We ran LDA on rescaled PBEsol geometries on a kink in the alternating A- and B-type close-packed steps on the (0001) surface of Ru (ruthenium) (P63/mmc) (non-reconstructed (-1 4 -3 25) vicinal slab, 9.4 Å kink separation, 8.3 Å terrace width, mean value for step types A and B) (remark: the same calculation in r2SCAN+rVV10 missed its lab check) and found that its estimated mean separation of thermally excited kinks (25 °C, independent-kink approximation) is 70000 nm.